DFT results

crystal & symmetry & system & method & remark & result \\
\hline
BaCaZr2O6 & P4/mmm & on the lattice of SrCaZr2O6 & SCAN & doubtful & harmonic mean of the directional hole effective masses 1.281 mₑ \\
Co$_2$Fe$_2$NiPt & P4mm, No. 99 & - & EAM (force field) & without LO-TO splitting & highest-frequency Γ mode without LO–TO splitting 293 cm-1 \\
GeO$_8$SiZr$_2$ & Cmm2, No. 35 & with the lattice vectors of HfZr$_2$SiO$_8$ & PBE+U & - & calculated min. direct gap 2.077 eV \\
NiAs-type MoN & - & - & PBE & doubtful & average Fermi velocity 3.774 10⁵ m/s \\